Q: What does DFT (r2SCAN) give for Cu (fcc) sigma-9 (221)[1-10] symmetric tilt boundary containing Mg (most stable site, one solute atom per 0.77 nm²)?
A: The shortest Mg-Cu distance from the solute is 2.41 Å, the Bader charge of the Mg solute is 1.59 e and the Voronoi volume of the Mg solute is 13.8 Å³.

Task: estimate the DFT (r2SCAN) result for Mg substituted for Cu at the (211) twin boundary of θ-phase CuAl₂ (most stable site, one solute atom per 0.74 nm²) (remark: a lower, rearranged form isn't counted).
Answer: shortest Mg-Cu distance from the solute 2.42 Å, shortest Mg-Al distance from the solute 2.71 Å, Bader charge of the Mg solute 1.55 e and Voronoi volume of the Mg solute 14.2 Å³

Task: estimate the DFT (r2SCAN) result for Mg at the Cu(111)/Ru(0001) coincidence interface (most stable site, one solute atom per 0.72 nm², matched at 13:12 surface cells, rotated by 16.1°, Ru strained by -2.7% and -2.7%) (remark: an idealized interface, with no sites tried inside the Ru).
Answer: shortest Mg-Cu distance from the solute 2.47 Å, shortest Mg-Ru distance from the solute 2.61 Å, Bader charge of the Mg solute 1.59 e and Voronoi volume of the Mg solute 12.9 Å³